* Cu4Hg2SiGeS8 in Pm: vdW-DF3-opt2 (remark: doubtful: it includes the strain energy of another functional's geometry) Cu2HgSiS4–Cu2HgGeS4 mixing energy (Pmn21 endmembers as reference) 0.739 meV per atom